DFT results

DFT-r2SCAN run on Heusler InPd2Tm finished: shear modulus μ = 40.1 GPa, elastic modulus (E) = 108 GPa, ν = 0.35, density ρ = 11.1 g/cm^3, bulk modulus under hydrostatic loading = 121 GPa, A^U = 0.56
r2SCAN+rVV10 run on C36H30N4 in P-1 finished: bulk-to-shear modulus ratio = 1.88, longitudinal acoustic velocity = 3.72 km/s, transverse elastic wave velocity v_t = 2.08 km/s, average speed of sound = 2.31 km/s, Θ_D = 325 K, κ_ph,min = 0.98 W/m-K